Calculated properties

[HISS + one-dimensional multiphonon theory with HSE06 coupling] 4H-SiC, Si–H defect pair (Si_C–H_i), on the quasi-cubic site of C, net spin 0 μB at charge +1 and 1 μB at charge 0, in a metastable form at charge 0 (remark: one charge is never the lowest (negative U); other routes probably dominate; such values missed their lab check badly, and real capture can be far faster): direct multiphonon capture cross-section at 300 K (hole capture at charge 0) = 1.1e-21 cm²
[HSE06 + one-dimensional multiphonon theory] wurtzite GaN (P6_3mc, hexagonal), Cd–Cd defect pair (Cd_Ga–Cd_Ga), net spin 1 μB at charge -1 and 0 μB at charge -2 (remark: the pair isn't bound at some charges; from an extrapolated curve; other routes probably dominate; such values missed their lab check badly, and real capture can be far faster): direct multiphonon capture cross-section at 300 K (hole capture at charge -2) = 1.5e-18 cm², direct multiphonon capture cross-section at 150 K (hole capture at charge -2) = 1.3e-18 cm², direct multiphonon capture cross-section at 450 K (hole capture at charge -2) = 2.9e-18 cm², direct multiphonon capture coefficient at 300 K (hole capture at charge -2) = 1.5e-11 cm³/s, activation energy of the capture cross-section near 300 K (hole capture at charge -2) = 0.03 eV